BaAl2ZrO6 [Imm2, No. 44] was studied in GGA-PBEsol, where its CBM effective mass equals 1.44 m0.

Within LDA+U, TiSn2GeO8 [Cmm2, No. 35] (at the lattice parameters of HfSn2GeO8) is found to have a CBM effective mass of 0.28 m0.

LaAlTa2O8 [C2] (+2% biaxial strain in the (100) plane) was studied in GGA-PBE, where its CBM effective mass equals 1.14 m0.

Li2TaNbO6 [Pmm2, No. 25] was studied in LDA (remark: doubtful), where its CBM effective mass equals 0.46 m0.

LiGaSe2 [R3m, No. 160] was studied in r²SCAN+D3(BJ) (remark: doubtful: the gap is so narrow that the bands may be inverted), where its CBM effective mass equals 0.13 m0.

Ba2SnTiO6 [P4/mmm, No. 123] ((110) plane strained biaxially by +1%) was studied in GGA-PBE, where its CBM effective mass equals 0.28 m0.

Within GGA-PBEsol, Ga2Al3Sb2As3 [Cm, No. 8] is found to have a CBM effective mass of 0.25 m0.

Within revTPSS, RbPbI2Br [Pmmm, No. 47] (at 6 GPa) is found to have a CBM effective mass of 0.27 m0.